Calculated properties

* trigonal magnesium zinc oxide MgZnO₂ [P3m1], P3m1 ordering, 33% unlike pairs: MACE-MPA-0 (machine-learned potential) energy relative to the P3m1 order with 17% unlike pairs -2.030 meV/atom